| Crystal | Space group | Method | Remark | Energy of mixing from SrSnO3 and PbSnO3 in the I4/mcm structure [meV/atom] |
|---|---|---|---|---|
| strontium lead tin oxide (SrPbSn₂O₆) | I-42m | HSE06 | doubtful: the cell and its end members may not have kept one structure | -1.830 |